Simulation summary

## intermetallic PrNi [Cmcm]
r2SCAN results
density: 7.44 g/cm³
energy above competing phases: -12 meV/atom
states at Fermi level: 0.77 per eV per atom

## potassium scandium telluride (K2Sc3Te6) [C2/m]
r2SCAN+rVV10 results
density: 4.37 g/cm³
energy above competing phases: 32 meV/atom
cohesive energy: 4.04 eV/atom
states at Fermi level: 0.18 per eV per atom

## CaNi4O8 [R-3m]
r2SCAN results
density: 4.34 g/cm³
energy above competing phases: -22 meV/atom
cohesive energy: 4.73 eV/atom

## hafnium titanium nitride (HfTi4N4) [C2/m]
r2SCAN results
density: 7.11 g/cm³
energy above competing phases: 53 meV/atom
cohesive energy: 6.68 eV/atom
states at Fermi level: 0.57 per eV per atom

## P4S3Y8 [C2/m]
r2SCAN results
density: 4.43 g/cm³
energy above competing phases: 18 meV/atom
cohesive energy: 5.65 eV/atom
states at Fermi level: 0.43 per eV per atom

## monoclinic LuAM
r2SCAN results
density: 7.70 g/cm³
energy above competing phases: 41 meV/atom
cohesive energy: 7.00 eV/atom

## strontium tin sulfide (SrSn3S4) [P4/mmm]
r2SCAN+rVV10 results
density: 4.74 g/cm³
cohesive energy: 4.02 eV/atom
states at Fermi level: 0.003 per eV per atom

## Ag3AsSe4 [Pmn21]
r2SCAN+rVV10 results
density: 6.02 g/cm³
energy above competing phases: 39 meV/atom
cohesive energy: 3.00 eV/atom